At the rigid-ion Morse (force field) level, the SrMg₂O₃(100) surface (Immm) (8.3 Å film) shows a surface energy of 1.33 J/m2.